compound  symmetry  case  theory  remark  result
α-quartz silicon dioxide  -  interstitial Au (Au(i)), charge +2, spin 1/2, about C2 symmetry, nucleus: O with 2 Si at 1.64 to 1.66 Å, 2.47 Å from the atom with the most spin, mean of 2 alike  DD-PBE0 on HSE06 geometries  the sign means little, as η is near 1  quadrupole coupling eQVzz/h of ¹⁷O -4.89 MHz
alpha-aluminum oxide  -  Si-H pair (Si(Al)–H(i)), charge +1, spin 1/2, about C1 symmetry, nucleus: O with 4 Al at 1.86 to 1.99 Å and 1 H at 2.02 Å, 2.02 Å from the atom with the most spin  r2SCAN on HSE06 geometries  this charge is never the stable one  quadrupole coupling eQVzz/h of ¹⁷O 2.10 MHz; net spin on the atom (in its Voronoi cell) 0.058 electrons
hafnia (HfO2)  Pca21  Al-on-Hf substitution (Al(Hf)), charge 0, spin 1/2, about C1 symmetry, nucleus: O with 3 Hf at 2.02 to 2.10 Å, 2.8 Å from the atom with the most spin  r2SCAN on HSE06 geometries  a lower, rearranged state exists; the electron may be partly the host's own  quadrupole coupling eQVzz/h of ¹⁷O -1.08 MHz; net spin on the atom (in its Voronoi cell) 0.018 electrons
IGZO (InGaZnO4)  P2/m  Mg-O pair (Mg(Zn)–O(i)), Ga and Zn ordered in rows, charge +1, spin 1/2, about Cs symmetry, nucleus: O with 2 Ga at 1.86 to 2.14 Å, 1 Mg at 1.97 Å and 1 Zn at 1.98 Å, 2.58 Å from the atom with the most spin, mean of 2 alike  r2SCAN on HSE06 geometries  -  quadrupole coupling eQVzz/h of ¹⁷O -2.73 MHz; net spin on the atom (in its Voronoi cell) 0.046 electrons